1. Co1 Cs2 O4 Si1 (Cmc2_1): r2SCAN+U shear modulus μ 14 GPa, modulus of elasticity 37 GPa
2. Mg4Nb2O9 (P-3c1): DFT-r2SCAN shear modulus μ 80 GPa, modulus of elasticity 206 GPa
3. yttrium vanadium oxide Y5V2O12 (P-1): r2SCAN+U shear modulus μ 78 GPa, modulus of elasticity 200 GPa
4. copper sulfide Cu5S4 (I-42m): DFT-r2SCAN shear modulus μ 29 GPa, modulus of elasticity 80 GPa
5. B3 In1 O9 Sr3 (R-3): DFT-r2SCAN shear modulus μ 47 GPa, modulus of elasticity 119 GPa
6. Ga2 Ge1 Te1 (I-42d): r2SCAN+rVV10 shear modulus μ 34 GPa, modulus of elasticity 84 GPa
7. La2Ni7 intermetallic (R-3m): DFT-r2SCAN shear modulus μ 48 GPa, modulus of elasticity 128 GPa
8. barium zinc cobalt fluoride BaZnCoF7 (P2_1/c): r2SCAN+U shear modulus μ 25 GPa, modulus of elasticity 66 GPa
9. Sr2Sn intermetallic (Pnma): DFT-r2SCAN shear modulus μ 16 GPa, modulus of elasticity 40 GPa
10. fergusonite ErTaO4 (C2/c): DFT-r2SCAN shear modulus μ 81 GPa, modulus of elasticity 209 GPa
11. Fe2Ga3 intermetallic (P-3m1): DFT-r2SCAN shear modulus μ 61 GPa, modulus of elasticity 153 GPa
12. I1 Na5 O6 (C2/m): DFT-r2SCAN shear modulus μ 39 GPa, modulus of elasticity 95 GPa
13. rubidium manganese fluoride Rb3Mn2F7 (I4/mmm): r2SCAN+U shear modulus μ 23 GPa, modulus of elasticity 60 GPa
14. vanadium molybdenum oxide V3MoO6 (Pna2_1): r2SCAN+U shear modulus μ 55 GPa, modulus of elasticity 148 GPa
15. MnFe2Co3 intermetallic (P4/mmm): DFT-r2SCAN shear modulus μ 126 GPa, modulus of elasticity 315 GPa
16. Mo2GaC MAX phase (P6_3/mmc): DFT-r2SCAN shear modulus μ 103 GPa, modulus of elasticity 263 GPa
17. strontium yttrium niobium oxide Sr2YNbO6 (P2_1/c): DFT-r2SCAN shear modulus μ 78 GPa, modulus of elasticity 198 GPa
18. sodium barium aluminum hydride NaBaAlH6 (F-43m): DFT-r2SCAN shear modulus μ 21 GPa, modulus of elasticity 51 GPa
19. Ag3 P1 Te4 (Pmn2_1): r2SCAN+rVV10 shear modulus μ 12 GPa, modulus of elasticity 33 GPa
20. beta-KSiH3 (Pnma): DFT-r2SCAN shear modulus μ 10 GPa, modulus of elasticity 23 GPa
21. scandium titanium vanadium oxide ScTiVO4 (P4_122): r2SCAN+U shear modulus μ 50 GPa, modulus of elasticity 138 GPa
22. C8 F12 Pt1 S4 (P2_1/c): r2SCAN+D4 shear modulus μ 5 GPa, modulus of elasticity 12 GPa
23. Ba1 Ga2 Se2 Te2 (Cccm): r2SCAN+rVV10 shear modulus μ 17 GPa, modulus of elasticity 42 GPa
24. HfMnSi (Pnma): DFT-r2SCAN shear modulus μ 105 GPa, modulus of elasticity 251 GPa
25. strontium copper oxide Sr5Cu2O8 (I4/mmm): DFT-r2SCAN shear modulus μ 48 GPa, modulus of elasticity 125 GPa
26. lithium yttrium sulfide LiYS2 (R-3m): DFT-r2SCAN shear modulus μ 31 GPa, modulus of elasticity 77 GPa
27. PdTl2 intermetallic (I4/mcm): DFT-r2SCAN shear modulus μ 17 GPa, modulus of elasticity 47 GPa
28. barium cadmium telluride Ba2CdTe3 (Pnma): DFT-r2SCAN shear modulus μ 16 GPa, modulus of elasticity 42 GPa
29. chalcopyrite BeSnAs2 (I-42d): r2SCAN+rVV10 shear modulus μ 47 GPa, modulus of elasticity 115 GPa
30. Ge1 H1 Rb1 (P2_1/m): DFT-r2SCAN shear modulus μ 9 GPa, modulus of elasticity 22 GPa
31. W2MnB2 (P4/mbm): r2SCAN+rVV10 shear modulus μ 212 GPa, modulus of elasticity 520 GPa
32. titanium gallium antimonide Ti5GaSb2 (I4/mcm): DFT-r2SCAN shear modulus μ 74 GPa, modulus of elasticity 186 GPa